Calculated properties

Within DFT-PBEsol, Sc₂Rh₂Zn (Immm) (remark: without LO-TO splitting) is found to have a highest optical phonon frequency at Γ of 266 cm^-1. Within DFT-r2SCAN, Cr₃MnAl₂ (P4mm) is found to have a density of 6.074 g/cm3, a mean nearest-neighbour (NN) spacing of 2.424 Å, an a of 2.887 Å, a c lattice constant of 8.686 Å and an average Al-site bond length (14 nearest neighbors) of 2.698 Å. Co₄AlInGaGe (Pmm2) was studied in PBEsol+SOC (remark: doubtful: it includes the strain energy of another functional's geometry), where its formation energy referenced to the Pmmm phases of Co₄AlIn₂Ge and Co₄AlGa₂Ge equals 2.983 meV/atom. Within DFT-PBEsol, CaYAu₂Li₂ (Cm) is found to have a cell volume per atom of 21 Å^3/atom. Within DFT-PBEsol, HfGa₃ (Fmmm) is found to have a DOS near EF (about ±0.4 eV) of 0.282 states/eV per atom. Within TASK, Cd₅ZnS₃Se₃ (R3) is found to have a calculated energy band gap of 2.2 eV. Within HISS+SOC, BaAgSi₆ (P4/mmm) is found to have a cell volume per atom of 19 Å^3/atom. Hf₃Pt₂SSe₉ (P3m1) (uniaxial [1-100] strain of +0.5%) was studied in optB88-vdW, where its calculated energy band gap equals 0.3 eV. Within DFT-r2SCAN, GaIn₃N₄ (Pmn2₁) is found to have a cell volume per atom of 14 Å^3/atom. InGaAs₂ (P3m1) was studied in PET-MAD-S 1.6 (machine-learned potential), where its formation energy equals -0.4 eV/atom. Within MACE-MPA-0 (machine-learned potential), Si2C3 (I-4m2) is found to have a cell volume per atom of 10 Å^3/atom. HgZnSn2Sb4 (I-4) was studied in DFT-r2SCAN, where its cell volume per atom equals 33 Å^3/atom.